DFT results

Within DFT (r2SCAN), the calcium palladium antimonide Ca₂Pd₂Sb [Fdd2] is found to have a ΔEf of -0.87 eV per atom. Sr₃La₅Al₄Hf₄O₂₄ [R3] was studied in DFT (r2SCAN), where its computed Eg equals 0.58 eV. the zirconium manganese germanide ZrMn₆Ge₆ [P6/mmm] was studied in DFT (r2SCAN), where its ρ equals 7.74 g/cm^3, its atomisation energy per atom equals 4.00 eV per atom and its total density of states (TDOS) at EF equals 0.273 per eV per atom. the lithium calcium chromium oxide Li₄CaCr₃O₁₂ [I4̄2d] was studied in DFT (r2SCAN), where its ρ equals 3.06 g/cm^3 and its atomisation energy per atom equals 4.85 eV per atom.